Computed values

formula, space group, system, functional, remark, result
In6PBi2Sb3, Cm, +1% uniaxial strain along [001], DFT (r2SCAN), -, calculated electronic band gap 0.0 eV
LaIrPdSb2, P4/nmm, -4.5% uniaxial strain along [001], DFT (r2SCAN), -, a 4.723 Å; c-axis length 9.963 Å; D_calc 10.18 g cm⁻³; nearest-neighbor distance averaged over all atoms 2.774 Å; d_min(Ir–first shell) 2.568 Å; distance from iridium to the furthest atom in its first coordination sphere 2.615 Å
FeCoSi, P63/mmc, -, DFT (PBEsol), -, formation enthalpy -0.4 eV/atom
monoclinic ZrScAg8, C2/m, -, DFT (r2SCAN), -, DOS near EF (about ±0.2 eV) 0.476 states/eV per atom
Ga, R-3m, -2.25% biaxial strain in the (0001) plane, BEEF-vdW, -, "DOS near EF (about ±0.4 eV) 0.311 states/eV per atom; average in-plane normal stress (+ tensile, − compressive) -1.978 GPa"
rhombohedral Ga7P5Sb2, R3m, -, hybrid DFT (HSE06), -, calculated minimum vertical band gap 0.459 eV
tetragonal ZrCo2Al, P4/mmm, "P4/mmm site ordering, fraction of unlike pairs = 67%", MS0, doubtful: it includes the strain energy of another functional's geometry, total energy with respect to the Fm-3m-ordered phase 112.6 meV/atom
tetragonal VFeNi2, P4/mmm, -, PBEsol+SOC, doubtful, DOS near EF (about ±0.2 eV) 0.802 states/eV per atom; maximum local spin moment 1.460 Bohr magnetons; maximum magnitude of the site-projected orbital moment 0.046 Bohr magnetons
monoclinic PtTaSe4, C2/m, -, rev-vdW-DF2, -, formation enthalpy -0.5 eV/atom
In4Al2NAs5, P3m1, -, DFT (PBEsol), -, bulk modulus K 66 GPa
trigonal ZrP2O6H2, P-3m1, -, SevenNet-0+D3(BJ) (machine-learned potential), -, bulk modulus K 44 GPa
tetragonal ScMn2In4, I4/mmm, -, hybrid DFT (HSE06), -, DOS near EF (about ±0.2 eV) 0.441 states/eV per atom; spin polarisation of the electronic states near the Fermi level -4.43 %; maximum local spin moment 4.348 Bohr magnetons
Ga6NP5, P3m1, +0.5% biaxial strain in the (0001) plane, DFT (r2SCAN), -, a 3.779 Å; c-axis length 18.34 Å; D_calc 4.301 g cm⁻³; nearest-neighbor distance averaged over all atoms 2.261 Å; d_min(Ga–first shell) 1.959 Å; distance from gallium to the furthest atom in its first coordination sphere 2.354 Å
tetragonal CrBO4, I-4, -, HSE06+BSE, -, exciton binding energy (lowest direct state) 2.036 eV; first bright exciton energy EX 1.960 eV; absorption edge at α = 10 μm⁻¹ 2.097 eV
rhombohedral ZrTiSnS6, R3, "(0001) biaxial strain, ε = -1%", rev-vdW-DF2, -, "energy difference ΔE with respect to the unstrained lattice 2.256 meV/atom; average in-plane normal stress (+ tensile, − compressive) -1.557 GPa"
monoclinic YAgCd, C2/m, -, SCAN+rVV10, -, mean atomic volume 22 A^3/atom